[DFT (r2SCAN)] Al2Au (space group Fm-3m, no. 225), Li diffusing by the vacancy mechanism, replacing aluminum, with an aluminum-site vacancy as its partner (remark: this method missed its lab check): activation energy of diffusion at a fixed vacancy concentration = 1.04 eV
[TASK] extra H atom at an interstitial site near the amorphous La2O3/amorphous HfO2 interface, distance to interface 1 = 1.2 Å, in a-La2O3, CN(O) = 1 at q = +1, CN(La) = 3 at q = -1 (remark: one site in one model; shallow levels aren't counted; includes a wider rearrangement of the stack): stable charge with the Fermi level at the VBM of amorphous La2O3 = 1 e, stable charge with the Fermi level at the CBM of amorphous La2O3 = -1 e
[ωB97M-V/SMD//B3LYP-D4] Si–N bond scission in aqueous Si(NH2)3-NHSi(CH3)3, a molecular model of SiCN, by H2O with the aid of H3PO4, with 3 extra explicit water molecules and 1 M etchant, via an associative route (remark: this method missed its lab check; no saddle was found, so a constrained structure stands in for it): electronic energy of the third transition state relative to the separated reactants (Si-N breaks) = -96.4 kJ/mol
[PBEsol on rescaled r²SCAN geometries (VASP)] Au (space group Fm-3m), Si on Au's site at the coherent twin boundary on (111), relative to its site in the bulk (remark: not checked against measurements): site energy (0.0 Å from the fault's middle, in hexagonal stacking) = -0.038 eV, site energy (2.4 Å from the fault's middle, in cubic stacking) = -0.032 eV
[LAK with a full core hole on r²SCAN geometries] a-InGaZnO (In:Ga:Zn = 1:1:4), O atom (neighbours Ga at 1.86 Å (which has 4 O), Zn at 2.07 Å (5 O), Zn at 2.09 Å (4 O), In at 2.25 Å (5 O)), sample 5, generated by quenching, no defect introduced, smeared by 1 eV, energy axis anchored to the peak position measured for ZnO (remark: not checked against measurements; a learned potential made the glass): peak cross-section of the O K-edge absorption (1st of 3 peaks) = 0.99 Mb, peak cross-section of the O K-edge absorption (2nd of 3 peaks) = 0.65 Mb, peak cross-section of the O K-edge absorption (3rd of 3 peaks) = 0.36 Mb
[r²SCAN molecular dynamics] initially clean buckled-dimer Si(100)-p(2×2) with 13.5 F atoms added per nm², one impact of a neutral 15 eV Ar atom, incident along the normal, aimed at a point 0.1 Å from the highest atom, which is F, on a line that passes 0.10 Å from F 1.0 Å above the top and 1.01 Å from Si 0.2 Å below the top, slab at 0 K, depths below the host's highest atom, negative above it (remark: one trajectory, not a mean): depth of the projectile (at 96.7 fs) = -1.06 Å, depth of the projectile (at 138 fs) = -0.82 Å, depth of the projectile (at 180 fs) = -0.92 Å, depth of the projectile (at 222 fs) = -1.49 Å, depth of the projectile (at 294 fs) = -2.74 Å, depth of the projectile (at 330 fs) = -3.36 Å
[DD-r²SCAN] α-Al2O3 (space group R-3c), C on Al's site next to a vacancy of O, net spin 1 μB at charge 0 and 2 μB at charge -1 (remark: it has rearranged away from the named sites; one charge is never the lowest (negative U); the same atoms are lower as another defect; one vibration describes it poorly; such values missed their lab check): Huang Rhys factor (charge 0, from the geometry of charge -1) = 22, effective phonon energy (charge 0, along the 0/-1 configuration coordinate) = 94 meV, Huang Rhys factor (charge -1, from the geometry of charge 0) = 68, effective phonon energy (charge -1, along the 0/-1 configuration coordinate) = 58 meV
[r²SCAN+rVV10] a 5-atom Mg cluster on Ag(111), lowest heaped or upright form: shortest Mg-Mg distance within the cluster = 2.99 Å, shortest distance to a surface Ag atom = 2.71 Å, net Hirshfeld spin moment on the cluster = 0.0 μB, adhesion energy against the free cluster frozen in this shape (positive if bound) = 6.50 eV
[DD-RSH-CAM] ordered Mg0.5Zn0.5Se (space group P-4m2, no. 115), Cl dopant on a Se site, alloy with ordered site occupancies (remark: a charge may not be stable; this method missed its lab check): transition level above valence band (+1/-1) = 3.66 eV, transition level below conduction band (+1/-1) = 0.09 eV
[B3LYP-D4/C-PCM] second transition state in the aqueous cleavage of the Si-O bond of SiF-O at a corner of the prism Si6O9, on the edge between its two triangles, whose other corners bear H (a cluster model of SiO2) by acid hydrolysis with H3O⁺, 3 further explicit waters, etchant at 1 mol/L, associative path; at this point: Si-O forms: Si-O distance (bond to the leaving group) = 1.651 Å, magnitude of the imaginary frequency = 59 cm-1, Si-O distance (forming bond) = 2.927 Å, angle between the forming bond and the bond to the leaving group = 179 degrees
[HSE06-D3(BJ)//r²SCAN+rVV10] α-cristobalite SiO2(101) surface with 4.9 NH2 groups per nm², etch step (*O)2SiF2 + HF(g) + HF(g) → (*O)SiF3 + *OH + HF(g) (HF breaking the Si-O back bond, with a second HF as the proton's relay; once the site has reacted with 1 HF), 1.63 nm² surface cell (remark: not checked against measurements; a better way to the gas may need less; the surface is metastable, as it has a lower form): desorption energy of the gaseous product = 0.45 eV
[r²SCAN+rVV10//rev-vdW-DF2] elementary reaction SiH3N(CH3)2* → SiH2N(CH3)2* + H* on the Si-terminated (111) surface of C54-phase TiSi2 at a preadsorbed Cl coverage of 10.3 nm⁻², surface cell area 1.36 nm² (remark: the same calculation in rev-vdW-DF2 missed its lab check on clean surfaces' barriers; the layer has a lower arrangement that the search missed; the surface itself rearranges; counts from the reactant's rearranged layer; the top may be too high, as its layer is in a higher form than the reactant's; may include a further rebuilding of the surface; it binds differently on the clean surface): energy of the transition state less that on the clean surface, both relative to the gas = 2.25 eV
[LC-ωPBE-D3(BJ)/SMD//B3LYP-D4] aqueous Ga-As scission with H3PO4 as the etching species (Ga(OH)2(H2O)-AsH2 cluster for GaAs), 6 additional explicit H₂O, etchant at 1 mol L⁻¹, path starting with binding of the new group at the metal center (remark: this method missed its lab check; includes the metal's uptake of water; the metal may hold too few waters): Gibbs energy of the reactant complex relative to the separated reactants (25 °C) = -20.3 kJ/mol, Gibbs energy of the first transition state relative to the separated reactants (Ga-O forms, 25 °C) = 4.9 kJ/mol, Gibbs energy of the first intermediate relative to the separated reactants (with the bond whole and a new group other than water on the metal, 25 °C) = -37.5 kJ/mol, Gibbs energy of the second transition state relative to the separated reactants (H transfer, 25 °C) = 30.7 kJ/mol, Gibbs energy of the second intermediate relative to the separated reactants (with the bond whole and a new group other than water on the metal, 25 °C) = -9.9 kJ/mol, Gibbs energy of the product complex relative to the separated reactants (25 °C) = -24.7 kJ/mol
[r²SCAN+rVV10] glassy SiO_x at x = 1.5 (Si44O66 structural model), reaction Si-O + HCl → Si-Cl + H-O of one molecule with one Si-O bond, one bond picked for low TS energy, r = 1.66 Å, attacked Si coordination: 2 O + 2 Si, leaving O coordination: 2 Si, angle at leaving atom: 145° (remark: the glass is a bond-switching model; rough, as the saddle's unstable mode wasn't resolved): zero-point correction to the transition-state energy (relative to the free gas and the empty glass) = 0.11 eV
[r²SCAN+rVV10//rev-vdW-DF2] reaction Al(N(CH3)3)* → Al* + N(CH3)3* on Al/Cu-terminated η2-CuAl(001) (axes b < c < a) (remark: the same calculation in rev-vdW-DF2 missed its lab check): activation barrier from the adsorbed reactant = 0.88 eV
[r²SCAN+rVV10//rev-vdW-DF2] the reaction AlH3(N(CH3)3)* → AlH3* + N(CH3)3* on Al/Cu-terminated θ-CuAl2(101) (remark: the same calculation in rev-vdW-DF2 missed its lab check; a bond is so stretched that an adsorbate may be little more than its pieces; the barrier may be far too high, as the path may not begin at the reactant's lowest pose; it probably has a faster way to split): activation barrier from the adsorbed reactant = 0.80 eV